First-principles data

Q: What does DFT (r2SCAN) give for a Ga atom (bonded to 4 O at 1.84 to 1.89 Å) (the lower in coupling of 2 such) in amorphous InGaZnO4 (cooled at 270 K/ps) (defect-free, quenched sample 1) (remark: such values missed their lab check; a learned potential made the glass)?
A: The gallium-71 quadrupolar coupling C_Q is -15.8 MHz and the η (EFG) is 0.76.